Calculated properties

ZrTiGeSi3 [C2], +2% biaxial strain parallel to (001), zero out-of-plane strain; SevenNet-0 (machine-learned potential); energy relative to the unstrained cell 10.75 meV/atom; mean in-plane stress, positive in tension 5.101 GPa
HfSe [P-6m2], on the lattice of HfS; PBEsol (remark: without LO-TO splitting); highest zone-center phonon frequency 286 cm-1